Task: estimate the DFT (PBEsol) result for intermetallic ZrIr (No. 63) (remark: not checked against measurements).
Answer: squared Drude plasma frequency (ħω_p)² along a 32.5 eV², bb component of the squared intraband plasma frequency, (ħω_p,bb)² 6.37 eV² and c-axis Drude plasma energy squared 14.6 eV²

Task: estimate the r2SCAN meta-GGA result for intermetallic Cu₃Sn (No. 194) (remark: not checked against measurements).
Answer: squared Drude plasma frequency (ħω_p)² along a 54.2 eV² and c-axis Drude plasma energy squared 54.3 eV²

Task: estimate the r2SCAN meta-GGA result for intermetallic CuAuSn (No. 139) (remark: not checked against measurements).
Answer: squared Drude plasma frequency (ħω_p)² along a 63.4 eV² and c-axis Drude plasma energy squared 34.0 eV²

Q: What does RPBE give for lutetium nickel boride (LuNi₄B) (No. 191) (remark: not checked against measurements)?
A: The squared Drude plasma frequency (ħω_p)² along a is 7.84 eV² and the c-axis Drude plasma energy squared is 22.1 eV².

Q: What does r2SCAN meta-GGA give for D022 Pd₃Nb (No. 139) (remark: not checked against measurements)?
A: The squared Drude plasma frequency (ħω_p)² along a is 24.1 eV² and the c-axis Drude plasma energy squared is 13.1 eV².

Q: What does DFT (PBEsol) give for intermetallic ScNi (No. 221) (remark: not checked against measurements)?
A: The squared Drude plasma energy is 41.9 eV².

Task: estimate the r2SCAN meta-GGA result for β-MgPd3 (Pm-3m) (remark: not checked against measurements).
Answer: squared Drude plasma energy 36.9 eV²

Task: estimate the RPBE result for L21 ZnNi₂Ge (remark: not checked against measurements).
Answer: squared Drude plasma energy 39.1 eV²

Task: estimate the r2SCAN+SOC result for B20 AlPt (remark: not checked against measurements).
Answer: squared Drude plasma energy 6.79 eV²

Q: What does r2SCAN+SOC give for yttrium nickel germanide (YNi₂Ge₂) (No. 139) (remark: not checked against measurements)?
A: The squared Drude plasma frequency (ħω_p)² along a is 19.4 eV² and the c-axis Drude plasma energy squared is 31.5 eV².

Q: What does DFT (PBEsol) give for beta-ZrSi (Cmcm) (remark: not checked against measurements)?
A: The squared Drude plasma frequency (ħω_p)² along a is 11.5 eV², the bb component of the squared intraband plasma frequency, (ħω_p,bb)² is 12.9 eV² and the c-axis Drude plasma energy squared is 15.4 eV².

Task: estimate the DFT (PBEsol) result for intermetallic LuRu (No. 221) (remark: not checked against measurements).
Answer: squared Drude plasma energy 52.6 eV²

Task: estimate the RPBE result for V3B4 (Immm) (remark: not checked against measurements).
Answer: squared Drude plasma frequency (ħω_p)² along a 25.7 eV², bb component of the squared intraband plasma frequency, (ħω_p,bb)² 20.8 eV² and c-axis Drude plasma energy squared 21.9 eV²

Q: What does DFT (PBEsol) give for CrB-type ZrAl (Cmcm) (remark: not checked against measurements)?
A: The squared Drude plasma frequency (ħω_p)² along a is 34.6 eV², the bb component of the squared intraband plasma frequency, (ħω_p,bb)² is 9.93 eV² and the c-axis Drude plasma energy squared is 11.6 eV².

Task: estimate the RPBE result for nickel antimonide (Ni₃Sb) (No. 59) (a < b setting) (remark: not checked against measurements).
Answer: squared Drude plasma frequency (ħω_p)² along a 27.8 eV², bb component of the squared intraband plasma frequency, (ħω_p,bb)² 13.8 eV² and c-axis Drude plasma energy squared 20.0 eV²

Q: What does r2SCAN meta-GGA give for intermetallic TiRh₃ (No. 221) (remark: not checked against measurements)?
A: The squared Drude plasma energy is 38.3 eV².

Q: What does DFT (PBEsol) give for B2 AlPd (No. 221) (remark: not checked against measurements)?
A: The squared Drude plasma energy is 65.9 eV².

Task: estimate the r2SCAN meta-GGA result for Ru2Si (Pnma) (remark: not checked against measurements).
Answer: squared Drude plasma frequency (ħω_p)² along a 8.58 eV², bb component of the squared intraband plasma frequency, (ħω_p,bb)² 19.8 eV² and c-axis Drude plasma energy squared 11.3 eV²

Q: What does r2SCAN+SOC give for cubic ZrP (remark: not checked against measurements)?
A: The squared Drude plasma energy is 44.7 eV².

Q: What does RPBE give for Pd2B (Pnnm) (remark: not checked against measurements)?
A: The squared Drude plasma frequency (ħω_p)² along a is 32.5 eV², the bb component of the squared intraband plasma frequency, (ħω_p,bb)² is 45.7 eV² and the c-axis Drude plasma energy squared is 15.7 eV².

Q: What does r2SCAN+SOC give for tantalum silicide (Ta₂Si) (No. 140) (remark: not checked against measurements)?
A: The squared Drude plasma frequency (ħω_p)² along a is 7.49 eV² and the c-axis Drude plasma energy squared is 11.7 eV².

Q: What does r2SCAN meta-GGA give for intermetallic MoNi₃ (No. 59) (a < b setting) (remark: not checked against measurements)?
A: The squared Drude plasma frequency (ħω_p)² along a is 7.74 eV², the bb component of the squared intraband plasma frequency, (ħω_p,bb)² is 32.6 eV² and the c-axis Drude plasma energy squared is 5.84 eV².

Task: estimate the r2SCAN meta-GGA result for palladosilicide (Pd₂Si) (remark: not checked against measurements).
Answer: squared Drude plasma frequency (ħω_p)² along a 17.7 eV² and c-axis Drude plasma energy squared 25.7 eV²

Task: estimate the r2SCAN+SOC result for L12 Au₃Cu (remark: not checked against measurements).
Answer: squared Drude plasma energy 47.6 eV²